Computed values

## amorphous mixed oxide of indium, gallium and zinc in the atomic proportions 4:2:3, O atom (bonded to 2 In, 1 Ga and 1 Zn; to 1 In, 1 Ga and 1 Zn without the defect; 2.92 Å from the defect) at interstitial H (charge +1; as a hydroxyl; nearest metals Zn at 2.3 Å, In at 2.6 Å, In at 2.6 Å, Zn at 2.6 Å and In at 3.0 Å)
r²SCAN results
remark: not checked against measurements; a learned potential made the glass; the structure isn't a minimum in HSE06; includes a lasting rearrangement of the glass; without the cell's charged background, about 0.2 eV higher per unit of positive charge; with the core hole its sign may differ
initial-state O 1s binding-energy shift (relative to its element's mean in the defect-free film): 0.60 eV
initial-state O 1s binding-energy shift (relative to the same atom without the defect): 0.16 eV

## hydrogen adatom on free-standing single-layer phosphorene
r²SCAN+rVV10 results
remark: not checked against measurements
binding energy of the free neutral atom to the sheet (positive if bound): 1.37 eV

## the reaction SiH2Cl* → SiH2* + Cl* on Si-terminated hexagonal MoSi2(10-11)
harmonic transition-state theory on optB88-vdW//rev-vdW-DF2 results
remark: the same calculation in rev-vdW-DF2 missed its lab check on barriers; the path may rise further; only an estimate, as no saddle converged
log10 of the backward rate constant in s⁻¹ (300 °C, per site at unit coverages): 7.3

## (0001) surface of ruthenium with every fcc hollow occupied by one hydrogen atom, surface Ru atom (bonded to 2 H and 9 Ru, and to Al of the adsorbate; level with the adsorbate-free surface's top heavy atom; one of 2 alike) beside reacted AlMe2(OiPr) (split into C4H10AlO (on Ru) and CH4 (with H from the slab, with no bond to the surface)), adsorption density 0.99 nm⁻²
PBEsol ΔSCF on r²SCAN+rVV10 geometries results
remark: its lab check passed, but had no case like this; other products may be lower
core-level Ru 3d5/2 binding energy (from the Fermi level, calibrated to one measured line): 279.65 eV
core-level Ru 3d5/2 binding-energy shift (relative to the substrate's own line): -0.34 eV

## gas-phase abstraction Cu(iPr-amd) + H → Cu(CH3CH(CH3)NC(CH3)NC(CH3)CH3) + H2, iPr-amd: N,N'-diisopropylacetamidinate
PBE0-D3(BJ)//ωB97X-D3(BJ) results
remark: the same calculation in ωB97M-V missed its lab check on activation energies
activation enthalpy at 298 K (from separated reactants, doublet path): -97.4 kJ/mol

## AlNi (Pm-3m), [1-10] step on the (110) surface, vicinal (3 3 -1), terrace width = 8.6 Å, step height = 1 layer, unreconstructed, minimum-energy edge termination (PBEsol, midpoint μ), CN_min = 7 (Al), Al excess vs bulk + terraces = 0.5 atoms/period, site: Ni with CN = 11, r_cut = 2.98 Å
PBEsol results
outward displacement from the bulk site (normal to the vicinal surface): -0.02 Å
mean change in its bond lengths from the bulk: -0.5 %
centre of its occupied d states (relative to the Fermi level): -2.18 eV

## scission of surface-bound CH3CH into surface-bound CH3 and CH on the Al/Sc termination of Al3Sc(111)
r²SCAN+rVV10//rev-vdW-DF2 results
remark: the same calculation in rev-vdW-DF2 missed its lab check
activation barrier from the adsorbed reactant: 1.99 eV

## α-quartz SiO2 (P3221), Li on Si's site, in the growth that favours it most, with chemical potentials relative to the elements of -3.14 eV for Li and -6.86 eV for Si
r²SCAN with HSE06 band edges results
remark: an unsure finite-size correction; not checked against measurements
formation energy with Fermi level at valence band top (charge -3): 18.75 eV

## a-InGaO (In:Ga = 3:1), In atom (with a share of the trapped electrons; neighbours O at 2.11, 2.13, 2.23, 2.31 and 2.38 Å; nearest metal Ga at 2.78 Å; 1.95 Å from the defect) at an O vacancy (charge 0; the missing O was bonded to 2 In and 1 Ga; nearest metals Ga at 1.6 Å, In at 2.0 Å, In at 2.6 Å, In at 2.9 Å and In at 3.7 Å)
r²SCAN results
remark: a learned potential made the glass
gain of s electrons in the atom's sphere (relative to the same atom without the defect): 0.05

## wz-AlN with a cation-site Yb concentration of 16.7%, unstressed, one Al40Yb8N48 SQS, +P to −P along the lowest unconstrained path located, 48 f.u. switched
r²SCAN+rVV10 results
remark: 4f levels left out
volume per cation site (at the transition state): 22.90 Å³
c/a ratio (at the transition state): 1.569
calculated band gap (at the transition state): 3.58 eV

## hydrogen-terminated Si0.5Ge0.5 (100)-(2×1) with singly capped dimer atoms, modified by adding 0.8 × 10¹⁴ cm⁻² of HCl, recoil ejection of GeH2 from the surface, kick along the outward normal to the group GeH2 as a whole, which has 1 Ge-Si and 1 Ge-Ge bonds to the surface and whose Ge lies 1.76 Å below the highest atom, 1.22 nm² cell at 0 K, one trajectory after a recoil of 5.417 eV
r²SCAN molecular dynamics results
force pulling the GeH2 back (at 13.99 fs): 2.60 eV/Å
force pulling the GeH2 back (at 31.59 fs): 3.22 eV/Å
force pulling the GeH2 back (at 51.39 fs): 2.91 eV/Å
force pulling the GeH2 back (at 82.85 fs): 1.16 eV/Å
force pulling the GeH2 back (at 142.75 fs): 0.48 eV/Å

## B3-type ZnO with Sr at 25% cation-site occupancy, stress-free, Zn36Sr12O48 SQS supercell, one configuration
r²SCAN+rVV10 results
remark: not checked against measurements
energy relative to the wurtzite phase: 48.0 meV per formula unit

## 4H-SiC (P63mc) with As on 2.78% of the Si sites (1.3×10²¹ cm⁻³), periodic array of neutral dopants, site beside 4 C (quasi-cubic), at the undoped r2SCAN lattice, site symmetry 3m, no spin-orbit coupling
TASK on r²SCAN geometries results
remark: not checked against measurements; another form is close in energy, and other methods may prefer it
Fermi level above the conduction band edge (undoped host with as many electrons in jellium): 0.433 eV

## Ti in place of one Ir atom 2.3 Å below the Al/Ir-terminated IrAl(110) surface
rev-vdW-DF2 results
remark: this method missed its lab check on pure metals
substitution energy (Ti taken from solid Ti, Ir returned to solid Ir): 0.43 eV
segregation energy (from the like site 4.4 Å deep, negative if this site is favored): -1.11 eV

## amorphous InGaZnO4, Zn atom (neighbours O at 1.91, 1.97 and 2.03 Å; H at 1.67 Å; nearest metal Ga at 3.08 Å; 1.58 Å from the defect) at an O vacancy holding one H (charge -1; as H on metal; the missing O was bonded to 2 In, 1 Ga and 1 Zn; nearest metals Zn at 1.6 Å, Ga at 2.2 Å, In at 2.4 Å, Ga at 3.1 Å and In at 3.3 Å)
r²SCAN results
remark: not checked against measurements; a learned potential made the glass; metals trap two of the electrons, and in HSE06 such forms are almost never as stable as charge +1; without the cell's charged background, about 0.2 eV higher per unit of positive charge; with the core hole its sign may differ
initial-state Zn 1s binding-energy shift (relative to its element's mean in the defect-free film): 0.43 eV
initial-state Zn 1s binding-energy shift (relative to the same atom without the defect): 0.33 eV

## P21/c-phase ZrO2 with an uncompensated oxygen-vacancy concentration of 3.12% of oxygen sites, in-plane lattice fixed to that of the (001)-oriented polar phase under +2% biaxial strain, own lowest-energy orientation, Zr32O62 supercell
PBEsol results
remark: not checked against measurements
mean static permittivity (at fixed strain): 21.0
static permittivity normal to the film (at fixed strain, with its long axis in the film's plane and its twofold axis in the film's plane): 24.0
mean optical permittivity: 6.12
lowest principal static permittivity (at fixed strain): 17.5
middle principal static permittivity (at fixed strain): 21.6
highest principal static permittivity (at fixed strain): 24.0